{"compound": "LaIrAl3", "system": "(100) film, about 9 Å thick", "method": "r²SCAN", "work function [eV]": 3.86}
{"compound": "monoclinic LaY2Ni4Zn2 intermetallic", "space_group": "No. 12", "system": "(010) facet, film 8.2 angstroms in thickness", "method": "HSE", "work function [eV]": 3.30}
{"compound": "B2 ScZn", "space_group": "Pm-3m", "system": "(110) surface, 11.7 Å film", "method": "r²SCAN+D3(BJ)-ATM", "work function [eV]": 3.92}
{"compound": "tetragonal calcium rhodium gallium silicide CaRh2GaSi(100)", "space_group": "No. 107", "system": "film 4.1 angstroms in thickness", "method": "HSE", "work function [eV]": 4.05}
{"compound": "Ti2MoCu", "space_group": "P4/mmm", "system": "(110) surface, 6.7 Å film", "method": "r²SCAN", "work function [eV]": 4.41}
{"compound": "cubic cobalt copper selenide Co4CuSe8(001)", "space_group": "No. 216", "system": "film 9.8 angstroms in thickness", "method": "r²SCAN", "work function [eV]": 5.54}
{"compound": "orthorhombic zirconium iridium arsenide ZrIrAs(100)", "space_group": "No. 44", "system": "film 4.1 angstroms in thickness", "method": "vdW-DF-cx", "work function [eV]": 4.23}
{"compound": "rhombohedral VW8Mo4 intermetallic", "space_group": "No. 166", "system": "(10-11) facet, film 11.4 angstroms in thickness", "method": "HSE", "work function [eV]": 4.03}
{"compound": "MnAu3", "space_group": "I4/mmm", "system": "(100) surface, 6.0 Å film", "method": "GGA-PBEsol", "work function [eV]": 4.93}
{"compound": "UWC2", "space_group": "Pnma", "system": "(001) surface, 11.0 Å film", "method": "HSE", "work function [eV]": 5.01}
{"compound": "tetragonal calcium palladium nitride Ca4Pd2N(100)", "space_group": "No. 139", "system": "film 11.7 angstroms in thickness", "method": "rev-vdW-DF2", "work function [eV]": 2.93}
{"compound": "tetragonal Zr2TiCu intermetallic", "space_group": "No. 123", "system": "(110) facet, film 4.3 angstroms in thickness", "method": "HSE", "work function [eV]": 3.96}